First-principles data

Substitutional Mg on the Ga site complexed with substitutional Fe on the Ga site (Mg_Ga–Fe_Ga) in wurtzite GaN in P6_3mc (charge 0, Cs symmetry, local vibrational mode: the highest of 3, mainly a stretch of N-Mg, in a phonon gap) was studied in HSE06 at r2SCAN's lattice (remark: its lab check passed, but had no case like this), where its harmonic wavenumber ν̃ equals 459 cm-1.
The band of the bend of OH bonded to Si (mixed with the Si-O stretch of OH bonded to Si; the lower in wavenumber of 2 such; one mode per cell) at the reacting site after the step O-H* + SiMe3(OEt) → O-SiMe2(OEt)* + CH4 on (101) surface of α-cristobalite SiO2 with 4.9 Q³ silanols/nm² (simulation cell of 1.6 nm²) was studied in rev-vdW-DF2 (remark: such values missed their lab check in r2SCAN+rVV10; the product may have lower forms), where its band position (harmonic approximation) equals 869 cm-1.
Within DFT (PBEsol), the band of the O-H stretch of hydrogen-bonded OH bonded to Ga and In (one mode per cell) at the reacting site after the step O-SiH2(NEt2)* + H2O → O-SiH2(OH)* + HNEt2 (earlier: SiH2(NEt2)2 binds at O-H and loses NEt2 as HNEt2) on amorphous InGaZnO4 surface model (OH coverage = 6.9 nm⁻²) (simulation cell of 1.2 nm²) (remark: such values missed their lab check in r2SCAN+rVV10; one small patch, and a learned potential made the glass; the product may have lower forms) is found to have a band position (harmonic approximation) of 2923 cm-1.
H in an interstitial position complexed with substitutional C on the O site (H_i–C_O) in o-HfO2 in Pca2_1 (charge +3, at a 3-fold site of O, C1 symmetry, local vibrational mode: the 3rd highest of 5, a bend or wag of H across its bond to C) was studied in HSE06 at r2SCAN's lattice, where its harmonic wavenumber ν̃ equals 1207 cm-1.
The band of the wag of NH2 bonded to Ru and Si (one mode per cell) at the reacting site after the step Ru(dmbd)(CO)3 → Ru(dmbd)(CO)2* + CO (dmbd = 2,3-dimethylbutadiene) on (0001) face of beta-Si3N4 carrying 6.0 NH2 sites and 6.0 NH sites per nm² (simulation cell of 1.5 nm²) was studied in DFT (PBEsol) (remark: such values missed their lab check in r2SCAN+rVV10; the product may have lower forms), where its band position (harmonic approximation) equals 931 cm-1.
The band of the bend of SiH bonded to three Si (2 modes per cell) at the reacting site after the step Cl* + H* → HCl(g) (at two top atoms that face each other across a trough (Ge-Cl and Ge-H)) on otherwise H-covered Si(110) (1.3 nm² cell) was studied in rev-vdW-DF2 (remark: the product may have lower forms), where its intensity-weighted ⟨ν̃_harm⟩ equals 596 cm-1.
The band of the bend of OH bonded to two Al (mixed with the rock of CH3 bonded to Al; the 2nd highest in wavenumber of 3 such; 2 modes per cell) at the reacting site after the step O-SiMe3* + Al2Me6 → O-Al2Me5* + SiMe4 (earlier: SiMe3(NMe2) binds at O-H and loses NMe2 as HNMe2) on hydroxylated α-Al2O3(0001), with 15.3 bridging OH per nm² (1.4 nm² cell) was studied in r2SCAN+rVV10 (remark: such values missed their lab check in r2SCAN+rVV10; the product may have lower forms; less sure, as it couples to atoms that were held), where its intensity-weighted ⟨ν̃_harm⟩ equals 878 cm-1.
Within rev-vdW-DF2, the band of the antisymmetric C-H stretch of CH3 bonded to three Ru (2 modes per cell) at the reacting site after the step OMe* → O* + CH3* (earlier: OMe is adsorbed alone) on Ru(0001) (clean) (simulation cell of 1.0 nm²) (remark: such values missed their lab check in r2SCAN+rVV10; the product may have lower forms) is found to have an intensity-weighted ⟨ν̃_harm⟩ of 2759 cm-1.